{"compound": "low-density a-InGaZnO4 model with ρ = 4.75 g·cm⁻³", "system": "Ga atom (bonded to 4 O; 2.37 Å from the defect) at interstitial H (charge -1; as a hydroxyl; nearest metals Ga at 2.4 Å, Zn at 2.7 Å, In at 2.7 Å, In at 2.9 Å and Ga at 2.9 Å)", "method": "r2SCAN", "remark": "not checked against measurements; a learned potential made the glass; it may ionize in a larger cell; metals trap two of the electrons, and in HSE06 such forms are almost never as stable as charge +1; without the cell's charged background, about 0.2 eV higher per unit of positive charge; with the core hole its sign may differ", "initial-state ΔBE(Ga 1s) vs. the Ga mean in the defect-free film [eV]": -0.16, "initial-state Ga 1s core-level binding energy shift relative to the same atom in the defect-free structure [eV]": -0.01}